Simulation summary

[PBE] Si₂GeSn (space group P3m1, trigonal): cell volume per atom = 24.9 Å³/atom
[LDA] B2 PdAl (space group Pm3̄m, cubic): cell volume per atom = 13.7 Å³/atom